Simulation summary

dication [Ti(C6H5O3)(OH)(H2O)3]²⁺ in water, distorted octahedral, singlet, ligand bound by 1 carbonyl O and 1 phenolic O; ligand, in any protonation state: maltolate by ωB97M-V/SMD//B3LYP-D4 with no outer waters -> WBO(Ti–O, ligand phenolic) 0.87, WBO for the Ti–carbonyl O bond of the ligand 0.43, Ti–OH Wiberg bond index 1.28, min. Ti–O(aqua) Wiberg bond order (WBO) 0.38, maximum Ti–OH₂ Wiberg bond index 0.41